Computed values

Nb5Ru (P4/mmm), (001) biaxial strain, ε = +2% | PBEsol | DOS near EF (about ±0.2 eV): 0.754 states/eV per atom | ΔE vs. the undeformed cell: 13.49 meV per atom | average of the two in-plane principal stresses (tension taken as positive): 6.853 GPa
A15 Mo3Pt (Pm-3n) | LDA (remark: doubtful) | DOS near EF (about ±0.2 eV): 0.878 states/eV per atom
HfZr2N (Immm), (001) biaxial strain, ε = -0.75% | TM | DOS near EF (about ±0.2 eV): 0.546 states/eV per atom | average band velocity magnitude at EF: 3.740 10⁵ m/s
Cu3Ag3Sn2Bi2 (Pm) | HSE06 (remark: doubtful) | DOS near EF (about ±0.2 eV): 0.332 states/eV per atom